formula & symmetry & case & functional & remark & result \\
\hline
rock-salt ScAs & Fm-3m & - & PBEsol & - & electronic density of states near the Fermi level (within about 0.2 eV) 0.138 states/eV per atom; direction-averaged Drude plasma frequency 3.136 eV; orientation-averaged ρλ product 36.91 10⁻¹⁶ Ω m² \\
hcp lanthanum metal & No. 194 & at 8 gigapascals & r2SCAN+SOC & doubtful & electronic density of states near the Fermi level (within about 0.2 eV) 1.372 states/eV per atom \\
C3Ti2Zr & No. 164 & - & PBEsol & - & electronic density of states near the Fermi level (within about 0.2 eV) 0.152 states/eV per atom; direction-averaged Drude plasma frequency 3.482 eV; intraband plasma frequency ωp (E ∥ ab) 3.386 eV; Drude plasma frequency for light polarized along c 3.667 eV; orientation-averaged ρλ product 25.21 10⁻¹⁶ Ω m²; basal-plane ρλ 27.07 10⁻¹⁶ Ω m² \\
yttrium hexaboride & No. 221 & - & LDA & - & electronic density of states near the Fermi level (within about 0.2 eV) 0.118 states/eV per atom \\
C2VW & No. 187 & - & r2SCAN & - & electronic density of states near the Fermi level (within about 0.2 eV) 0.635 states/eV per atom; mean Fermi speed 2.654 10⁵ m/s; Hill shear modulus 200.1 GPa; Young's modulus (Voigt–Reuss–Hill average) 502.5 GPa; elastic constant C11 597.4 GPa; elastic constant C12 212.8 GPa \\
C2NbSi & No. 156 & - & PBE & - & electronic density of states near the Fermi level (within about 0.2 eV) 0.605 states/eV per atom; mean Fermi speed 2.934 10⁵ m/s \\
AlB2-type VB2 & P6/mmm & - & r2SCAN & - & electronic density of states near the Fermi level (within about 0.2 eV) 0.380 states/eV per atom; mean Fermi speed 5.106 10⁵ m/s; direction-averaged Drude plasma frequency 6.118 eV; intraband plasma frequency ωp (E ∥ ab) 5.779 eV; Drude plasma frequency for light polarized along c 6.746 eV; orientation-averaged ρλ product 7.309 10⁻¹⁶ Ω m² \\
MoV2 & No. 227 & - & PBE & - & electronic density of states near the Fermi level (within about 0.2 eV) 0.631 states/eV per atom \\